First-principles data

[r2SCANh] Na2CuNiO4 in P-1: r²SCANh bandgap Eg = 1.44 eV
[PBE] hexagonal Ta4B2N3 in P-6m2: calculated band gap = 0.00 eV
[r2SCAN+rVV10] monoclinic Ca2La2Cu4O9 (calcium lanthanum copper oxide) in C2/m: bulk elastic modulus = 134 GPa
[r2SCAN+U] triclinic V4O4(OH) in P1: net magnetic moment μ = 0.00 Bohr magnetons per atom